| Crystal | Case | Theory | Remark | Result |
|---|---|---|---|---|
| Si0.5Ge0.5(100) surface with OH on the Si atom and H on the Ge atom of every dimer, on alternating sides of the dimer row | etch step (*Ge)2(*GeH)Si(OH) + HF(g) + H2O(g) → (*Ge)2(*GeH)SiF + H2O(g) + H2O(g) (HF replacing OH, with H2O as the proton's relay), at the Si atom initially bonded to one O (1.66 Å) and three Ge (2.39, 2.39, 2.46 Å), 1.66 Å bond cleaved, 1.22 nm² surface cell | HSE06-D3(BJ)//r²SCAN+rVV10 | its k-points omit Γ, so the gap may be too wide; one random arrangement of the alloy | computed band gap of the thin slab before the reaction step, including surface states 1.89 eV; slab valence band maximum (VBM) including surface states, relative to vacuum, before reaction -4.99 eV; E_LUMO − E_vac of the slab before reaction -3.10 eV; computed post-step slab gap (thin slab, incl. surface states, free of gaseous products) 1.90 eV; highest occupied orbital energy ε_HOMO of the slab relative to E_vac (post-step, any volatile product removed) -5.21 eV; lowest unoccupied orbital energy ε_LUMO of the slab relative to E_vac (post-step, any volatile product removed) -3.31 eV |
| amorphous SiO2 with 4.1 OH per nm² | etch step (*O)3SiF + CH2F2(g) → (*O)2SiF2 + *OCH2F (CH2F2 breaking the Si-O back bond), at the Si that starts bonded to F at 1.58, O at 1.60, O at 1.61 and O at 1.63 Å, whose 1.63 Å bond breaks, 1.45 nm² cell | HSE06-D3(BJ)//r²SCAN+rVV10 | one patch of a glass that a learned potential made; one site of one small amorphous model; the reference surface relaxed to a lower form; the surface is metastable, as it has a lower form | computed band gap of the thin slab before the reaction step, including surface states 7.35 eV; slab valence band maximum (VBM) including surface states, relative to vacuum, before reaction -9.27 eV; E_LUMO − E_vac of the slab before reaction -1.92 eV; computed E_g of the thin slab at the TS, surface states included 3.34 eV; computed thin-slab energy gap with the products still on the surface, taking surface states into account 7.18 eV |
| OH- and H-covered (10-10) face of GaN (one OH on each topmost gallium, one H on each topmost nitrogen) | etch step *NH + HF(g) → F (on 1 H) + *NH-H (HF splitting its H-F bond), A_cell = 0.99 nm² | HSE06-D3(BJ)//r²SCAN+rVV10 | the path only exchanges a proton, and ends with the molecule whole | computed E_g of the thin slab at the TS, surface states included 3.55 eV |
| Si(111), with one Cl on each top Si atom | etch step (*Si)3SiCl + MeOH(g) → (*Si)3Si(OCH3) + HCl(g) (MeOH replacing Cl), 1.15 nm² cell | r²SCAN+rVV10 | its k-points omit Γ, so the gap may be too wide | computed band gap of the thin slab before the reaction step, including surface states 1.32 eV; computed E_g of the thin slab at the TS, surface states included 1.34 eV; computed post-step slab gap (thin slab, incl. surface states, free of gaseous products) 1.33 eV |
| β-Si3N4(0001) surface with 6.0 NH2 groups and 6.0 NH groups per nm² | etch step (*N)2(*NH)SiBr + HF(g) → (*N)2(*NH)SiF + HBr(g) (HF replacing Br), A_cell = 1.50 nm² | HSE06-D3(BJ)//r²SCAN+rVV10 | - | computed band gap of the thin slab before the reaction step, including surface states 4.42 eV; slab valence band maximum (VBM) including surface states, relative to vacuum, before reaction -5.16 eV; E_LUMO − E_vac of the slab before reaction -0.74 eV; computed E_g of the thin slab at the TS, surface states included 3.75 eV; computed post-step slab gap (thin slab, incl. surface states, free of gaseous products) 4.30 eV; highest occupied orbital energy ε_HOMO of the slab relative to E_vac (post-step, any volatile product removed) -5.04 eV |
| amorphous Si2N2O surface bearing 1.7 NH2 groups, 3.4 OH groups and 3.4 NH groups per square nanometer | etch step (*NH)2(*O)Si(OH) + HF(g) → (*NH)2(*O)SiF + H2O(g) (HF replacing OH), 1.18 nm² slab cell, reaction at the Si with starting bonds of 1.62 and 1.66 Å to O and 1.70 and 1.73 Å to N, of which the 1.62 Å one is cleaved | HSE06-D3(BJ)//r²SCAN+rVV10 | one patch of a glass that a learned potential made; one site of one small amorphous model; the surface is metastable, as it has a lower form | computed band gap of the thin slab before the reaction step, including surface states 5.19 eV; slab valence band maximum (VBM) including surface states, relative to vacuum, before reaction -6.25 eV; E_LUMO − E_vac of the slab before reaction -1.06 eV |
| Ge(111):H (1 H per top Ge) | etch step (*Ge)GeHCl2 + HF(g) → *GeH + GeHCl2F(g) (HF breaking the last Ge-Ge back bond), A_cell = 1.25 nm² | HSE06-D3(BJ)//r²SCAN+rVV10 | its k-points omit Γ, so the gap may be too wide | computed band gap of the thin slab before the reaction step, including surface states 1.82 eV; slab valence band maximum (VBM) including surface states, relative to vacuum, before reaction -5.32 eV; E_LUMO − E_vac of the slab before reaction -3.50 eV; computed E_g of the thin slab at the TS, surface states included 1.82 eV; computed post-step slab gap (thin slab, incl. surface states, free of gaseous products) 1.82 eV; highest occupied orbital energy ε_HOMO of the slab relative to E_vac (post-step, any volatile product removed) -4.87 eV |